Crystal  Symmetry  Method  Remark  E_mix (ref. Nb2Au and Ta2Au, both P4/nmm) [meV atom⁻¹]
TaNbAu  #129  optPBE-vdW  doubtful: it includes the strain energy of another functional's geometry  0.146